Calculated properties

crystal & space group & method & remark & E_f [eV per atom] \\
\hline
VIr & I4₁/amd & PET-OMAD-S (machine-learned potential) & - & -0.5 \\
Fe₆AlGaGe₄ & Immm & HSE & - & 0.0 \\
LaZnPb & P6₃mc & optPBE-vdW & - & -0.4 \\
Nb2Al3 & Fdd2 & MS2 & doubtful: it includes the strain energy of another functional's geometry & -0.3 \\